SOGGA11 predicts that tetragonal Mg2ZrIn in P4/mmm, No. 123 has a ΔEf of -0.22 eV/atom.

HSE06 hybrid DFT gives cubic HfIrSn in F-43m, No. 216 a ΔEf of -0.83 eV/atom.

vdW-DF-C09 gives tetragonal Ba4La2AlInO2 in I4/mmm, No. 139 a ΔEf of -1.37 eV/atom.

WC gives cubic HfAuIn in F-43m, No. 216 a ΔEf of -0.46 eV/atom.

r2SCAN meta-GGA gives trigonal Ba2Zn2O2SeTe in P3m1, No. 156 a ΔEf of -1.90 eV/atom.

r2SCAN meta-GGA predicts that tetragonal KRb2CuO2 in I4/mmm, No. 139 has a ΔEf of -1.10 eV/atom.

HSE06 hybrid DFT predicts that tetragonal Pd5SbGe in P4/mmm, No. 123 (remark: doubtful: it includes the strain energy of another functional's geometry) has a ΔEf of -0.64 eV/atom.

DFT (PBEsol) predicts that monoclinic Cu3BiTe4 in C2/m, No. 12 has a ΔEf of 0.02 eV/atom.

r²SCAN+D3(BJ) gives GaB2P3 in P3m1 (remark: doubtful: it includes the strain energy of another functional's geometry) a ΔEf of -0.24 eV/atom.

DFT-LDA gives monoclinic InAl3N3As in Pm, No. 6 a ΔEf of -0.83 eV/atom.

r2SCAN meta-GGA gives Rb2PbAs2 in Ibam a ΔEf of -0.42 eV/atom.

optPBE-vdW predicts that La2AsSe in P4/mmm has a ΔEf of -1.87 eV/atom.